Calculated properties

Crystal & Case & Theory & Remark & Infrared intensity (per cell, field normal to the surface) [km/mol] \\
\hline
β-Si3N4(0001) with 6.0 NH2 and 6.0 NH per nm² & band of the bend of NH bonded to two Si (the higher in wavenumber of 2 such; 2 modes per cell) at the reacting site after the step N-H* + N-Hf(NH2)3* → (N)2Hf(NH2)2* + NH3 (earlier: HfCl4 binds at N-H and loses Cl as HCl, then NH3 replaces the grafted group's Cl with NH2, releasing HCl (three times)), 1.5 nm² cell & r2SCAN+rVV10 & not checked against measurements; the product may have lower forms & 13 \\
amorphous SiO2 surface with 4.1 OH groups per nm² & band of the antisymmetric Si-C stretch of CH3 bonded to Si (mixed with the rock of CH3 bonded to Si; motion of the slab's own bonds; 2 modes per cell) at the reacting site after the step O-H* + SiMe3Cl → O-SiMe3* + HCl, supercell cross-section 1.5 nm² & r2SCAN+rVV10 & not checked against measurements; one small patch, and a learned potential made the glass; the product may have lower forms; less sure, as it couples to atoms that were held & 24 \\